Computed values

Within ωB97M-V//ωB97X-D3(BJ), the gas-phase dissociation TiF4(SMe2)⁻ → TiF4⁻ + Me2S (remark: not checked against measurements) is found to have a dissociation energy (T = 0 K) of 0.27 eV.
Within HSE06, C adsorbed on free-standing single-layer 2H-MoS₂ (remark: the same atoms are lower as another defect; not checked against measurements) is found to have a formation energy when neutral (from graphite) of 5.38 eV.
the 180° domain wall on (100) in polar orthorhombic (Pca21) ZrO2 (with the tetragonal pattern reversed and the polar layers in register, at -3% biaxial strain across the polar axis) was studied in r2SCAN+rVV10 (remark: not checked against measurements), where its areal energy density of the domain wall equals 86.6 mJ/m², its energy barrier for rigid translation of the entire wall by one step, O crossing the cation plane equals 51.7 mJ/m², its field that removes the barrier for the whole wall to move at 0 K (with oxygen crossing the cation plane) equals 4.9 MV/cm, its polarisation change across the domain wall, with oxygen crossing the cation plane equals 126.8 μC/cm² and its expansion perpendicular to the domain wall equals -6 pm.
Within PBE0-D3(BJ), the gas-phase reaction [ZnH(OMe)]2 → 2 ZnH(OMe) (remark: not checked against measurements) is found to have a dissociation enthalpy ΔH at 298 K of 160.8 kJ/mol and an entropy of reaction, ΔS_rxn (T = 298 K, P = 1 bar) of 149 J/(mol K).
Within HISS, a W-on-Hf substitution (WHf) in monoclinic hafnium dioxide (net spin 1 μB at charge +1 and 2 μB at charge 0) (remark: such values missed their lab check) is found to have a vertical PL energy, conduction band electron captured by the defect at q = +1 of 1.60 eV and a vertical photoionization energy for electron emission from charge state 0 of 3.72 eV.
Within r2SCAN+rVV10, wurtzite-type Al₀.₇₅Sc₀.₂₅N containing O at 6.25% of anion sites and charge-balancing cation vacancies at 2.08% of cation sites ((0001) film at -2% biaxial strain, one quasi-random Al35Sc12N45O3 cell) is found to have an average Born effective charge of Al perpendicular to the c axis of 2.60 e, a Z*_33(Al), mean, with axis 3 along c of 2.69 e, an average Born effective charge of Sc perpendicular to the c axis of 3.04 e, a Z*_33(Sc), mean, with axis 3 along c of 3.21 e, an average Born effective charge of N perpendicular to the c axis of -2.69 e and a Z*_33(N), mean, with axis 3 along c of -2.76 e.
Within r2SCAN+rVV10, a Cl atom (bonded to Hf) of intact adsorbed HfCl4 on pristine Ir(111) (coverage 0.98 per nm²) is found to have an interatomic distance between bonded Cl and Hf atoms of 2.33 Å and a height h above the top non-H atom of the adsorbate-free slab of 4.0 Å.
Within LAK on r2SCAN geometries, an O atom (bonded to 1 In, 1 Ga and 1 Zn; 2.50 Å from the defect) at an O vacancy holding two H (charge 0; as two H on metals; the missing O was bonded to 3 In; nearest metals In at 2.0 Å, In at 2.2 Å, In at 2.3 Å, Ga at 3.0 Å and Zn at 3.1 Å) in amorphous In-Ga-Zn-O (In:Ga:Zn = 4:2:3) (remark: such values missed their lab check; a learned potential made the glass) is found to have a C_Q (e²qQ/h) of ¹⁷O of 4.75 MHz.
Within transition-state theory on r2SCAN+rVV10, dichlorobis(cyclopentadienyl)hafnium adsorbed on a full inhibitor layer of acetylacetone (enol) (bound by Hacac → C5H7O2* + ½ H2; 2.7 per nm²) on bare W(110) (1.48 nm² cell, gas at 10 Pa) (remark: not checked against measurements; with estimated vibrations) is found to have a log10 of the equilibrium fractional coverage by the intact molecule at 250 °C, ignoring reactions of -9.5.
The reaction Ru(C6H6)(chd) → Ru(chd)* + C6H6* (Ru(C6H6)(chd) = (benzene)(1,3-cyclohexadiene)ruthenium) at a full inhibitor layer of aniline (bound by aniline → C6H6N* + ½ H2; 1.9 per nm²) on bare Ru(0001) surface (1.57 nm² cell) was studied in r2SCAN+rVV10 (remark: not checked against measurements; a spectator ligand has slipped on or left its metal; the inhibitors move aside, over an unknown barrier), where its ΔE_rxn (separated reactants → adsorbed products) equals -0.98 eV.
Within rev-vdW-DF2, CH₂C(O)CHCO/Ni(111) is found to have a q_Bader(ads) of -1.14 e, an adsorption-induced work function change at a coverage of one adsorbate per 0.85 nm² of -0.33 eV and a harmonic ν_max of the adsorbate of 3025 cm⁻¹.
Within ωB97M-V without VV10//ωB97X-D3(BJ), gaseous Mg(OAc)2 (name: bis(acetato)magnesium) (remark: not checked against measurements) is found to have an isotropic static electronic polarizability of 11.1 Å³.